polar Pca2_1 ZrO2(111) slab between the (0001) faces of two ruthenium electrodes shorted together, 6 cation planes thick, hcp Ru strained to fit the film, abrupt single-domain model, polarization counted from cubic fluorite, with 1/2 H added for each outermost cation at its top interface / PBEsol on r²SCAN+rVV10 geometries (remark: not checked against measurements; such voltages were far off in lab checks, mostly with the wrong sign) / built-in potential at zero displacement field (top minus bottom electron barrier): -0.03 V
a shorted capacitor of wurtzite Al0.67Sc0.33N (0001) between Ti-ended TiN(111) electrodes, 8 cation planes thick, ordered alloy with zigzag chains of the rarer cation, rock-salt TiN strained to fit the film, abrupt single-domain model, with 1/3 N removed and 1/3 O added for each outermost cation at its top interface / TASK on r²SCAN+rVV10 geometries (remark: not checked against measurements; the electrode is strained by up to 5.6%; such voltages were far off in lab checks, mostly with the wrong sign) / built-in potential at zero displacement field (top minus bottom electron barrier): -0.64 V
short-circuited TiN(111)/wz-AlN(0001)/TiN(111) heterostructure with each electrode terminated by its Ti plane, 8 cation planes thick, rock-salt TiN strained to fit the film, abrupt single-domain model, with 1/3 N removed for each outermost cation at its top interface / RPBE on r²SCAN+rVV10 geometries (remark: not checked against measurements; sensitive to spin; such voltages were far off in lab checks, mostly with the wrong sign) / built-in potential at zero displacement field (top minus bottom electron barrier): -0.72 V
polar Pca2_1 Hf0.5Zr0.5O2(001) slab between the (110) faces of two tungsten electrodes shorted together, 8 cation planes thick, ordered alloy, bcc W strained to fit the film, single domain, polarization counted from cubic fluorite, with Sn in place of all the outermost cations at its top interface / r²SCAN+rVV10 (remark: not checked against measurements; an interface reacted; such voltages were far off in lab checks, mostly with the wrong sign) / built-in potential at zero displacement field (top minus bottom electron barrier): 0.38 V
polar Pca2_1 Hf0.5Zr0.5O2(001) slab between the (110) faces of two molybdenum electrodes shorted together, 8 cation planes thick, ordered alloy, bcc Mo strained to fit the film, abrupt single-domain model, polarization counted from cubic fluorite, with Ti in place of all the outermost cations at its top interface / RPBE on r²SCAN+rVV10 geometries (remark: not checked against measurements; such voltages were far off in lab checks, mostly with the wrong sign) / built-in potential at zero displacement field (top minus bottom electron barrier): 0.06 V
orthorhombic (Pca2_1) Hf0.5Zr0.5O2(001) ferroelectric capacitor with Ti-terminated TiN(111) electrodes at zero bias, 8 cation planes thick, ordered alloy, rock-salt TiN strained to fit the film, single domain, polarization counted from cubic fluorite, with Si in place of all the outermost cations at its top interface / RPBE on r²SCAN+rVV10 geometries (remark: not checked against measurements; an interface reacted; such voltages were far off in lab checks, mostly with the wrong sign) / built-in potential at zero displacement field (top minus bottom electron barrier): 0.45 V